Within r2SCAN+rVV10 shifted to the HSE06 gap, RbSn2Br5 (I4/mcm, #140) is found to have an ordinary index n_o at 589 nm (E ⊥ c) of 2.38 and a refractive index for 589 nm light polarised parallel to the c-axis of 2.26.
Within r²SCAN, NaNO (P21/c, #14) is found to have an electron density-of-states effective mass of 8.3 m0, a N_c at 300 K of 6e+20 cm⁻³, an energy distance from the lowest conduction band to the next of 0.00 eV, a hole mass of 7.0 m0, a DOS effective mass m*_DOS (holes) of 9.7 m0 and a hole effective density of states (Nv) at 300 K of 7.6e+20 cm⁻³.
La6RhIr2N (R3, #146) was studied in r²SCAN, where its CIELAB lightness L* equals 72, its color coordinate a* equals -2, its b* equals 1 and its chroma (C*_ab) equals 3.
YMgB14 (Imma, #74) was studied in r²SCAN, where its 4d-projected local density of states at the Fermi level per eV per yttrium atom equals 0.78 and its 2p-projected local density of states at the Fermi level per eV per boron atom equals 0.058.
Within r²SCAN, Y3PtZn3 (Imm2, #44) is found to have an average Bader charge of Y of 1.58 e, an average Bader charge of Pt of -1.81 e and an average Bader charge of Zn of -0.97 e.
Within r2SCAN+rVV10, caustic soda (NaOH) (P21/m, #11) is found to have an average Bader charge of Na of 0.87 e, an average Bader charge of O of -1.38 e and an average Bader charge of H of 0.51 e.
SnBi (P4/nmm) was studied in r2SCAN+rVV10, where its mean Bader atomic volume of tin equals 28.4 Å^3 and its mean Bader atomic volume of bismuth equals 33.6 Å^3.
Within r²SCAN, MgCd2WO6 (P21/c, #14) is found to have an enthalpy of formation of -2.08 eV per atom.